Simulation summary

Q: What does r2SCAN-D4//ωB97X-D3(BJ) give for the gas-phase dissociative electron attachment e⁻ + InMe(OH)2 → In(OH)2⁻ + CH3 (remark: not checked against measurements)?
A: The thermochemical threshold Eth(0 K) is 0.07 eV.